According to diffusion Monte Carlo on cohesion (with LDA's fixed nodes), calcium fluoride (CaF2) (Fm-3m, cubic) has a cohesive energy E_coh from diffusion quantum Monte Carlo of 5.45 eV per atom. As measured, it has a cohesive energy of 5.36 eV per atom (heats of formation).

At the DFT (r2SCAN) level, lead magnesium fluoride (PbMg2F6) (P-31m, trigonal) shows a ΔH_f of -3.39 eV per atom.

At the DFT (r2SCAN) level, the Hf-Fe-Al compound HfFeAl (Cmcm, orthorhombic) shows a maximum local magnetic moment of 2.40 μ_B, a magnetic polarization J of 0.36 T, a Fermi-level spin polarization magnitude of 5 % and a min(E_non-FM) − E_FM of 6 meV per magnetic atom.

According to AFQMC on cohesion (with the RPA's size correction), F6KRb2Sb (Fm-3m, cubic) has an E_coh (AFQMC) of 3.771 eV per atom and a relative correlation contribution to the cohesive energy of 38 %.

According to DFT (r2SCAN), lanthanum silicide (LaSi5) (C2/m, monoclinic) has a calculated density of 3.69 g/cm^3, an energy relative to competing phases of 187 meV per atom, a cohesive energy of 4.71 eV per atom and a density of states at the Fermi energy of 0.10 per eV per atom.

According to an optimally tuned hybrid (PBE-based), CdAs2 (I4122) has an optimally tuned α_SR of 22.4 % and a second central moment of the Wannier function used in the tuning procedure of 4.38 Å².

According to DFT (r2SCAN), C15 Al2Sr(311) surface has an E_surf of 0.80 J/m².

At the DFT (r2SCAN) level, the Zr-Ni-Sn compound ZrNi15Sn4 (P4/mmm, tetragonal) shows a V/N of 12.6 A^3/atom.

At the hybrid DFT (HSE06) level, MnSc2Se2S2 (Imma) shows a calculated E_g (direct) of 2.00 eV.

According to GW (G0W0 from HSE06), ordered In1.5Ga0.5O3 (Ia-3, cubic) has a calculated VBM–CBM gap of 3.55 eV.

According to G0W0 with spin-orbit coupling, lithium zirconium oxide (Li6Zr2O7) (C2/c, monoclinic) has a calculated VBM–CBM gap of 6.65 eV.

At the DFT (r2SCAN) level, hexagonal GaMnPt(0001) surface (P6_3/mmc, hexagonal) shows an E_surf of 1.25 J/m².